Ba₂HgS₅ in #62 by r2SCAN+rVV10 and r2SCAN → conduction-band Fröhlich electron–phonon coupling constant 2.15, electron-polaron binding energy Eb 54 meV, electron polaron mass 1.5 m0, αh 3.48, hole polaron binding energy 88 meV, hole-polaron mass m_pol 5.7 m0